According to r2SCAN+U, K2Zn4Mn2Si4O15 in Imm2 has an electron effective mass of 0.45 m₀.
According to r2SCAN+U, RbFe(SO4)2 in C2/m has an electron effective mass of 31.00 m₀.
According to DFT (r2SCAN), Ba(PF6)Cl in R3m has an electron effective mass of 0.60 m₀.
At the DFT (r2SCAN) level, CaBiO2I in Cmcm shows an electron effective mass of 0.61 m₀.
According to DFT (r2SCAN), Ba2SrMoO6 in I4/m has an electron effective mass of 1.00 m₀.
At the r2SCAN+rVV10 level, C10H10Cl2O3 in P21 shows an electron effective mass of 3.60 m₀.
According to DFT (r2SCAN), half-Heusler HfPtGe has an electron effective mass of 0.98 m₀.
At the r2SCAN+U level, ZnNiAs2O7 in P21/c shows an electron effective mass of 0.36 m₀.
According to r2SCAN+rVV10, BiClF8 in P-1 has an electron effective mass of 2.10 m₀.
At the r2SCAN+U+rVV10 level, InCrCl6 in C2 shows an electron effective mass of 18.00 m₀.
At the DFT (r2SCAN) level, BaSr2Sc2O6 in I4/mmm shows an electron effective mass of 1.10 m₀.
According to DFT (r2SCAN), Li2CeAlH8 in P-1 has an electron effective mass of 21.00 m₀.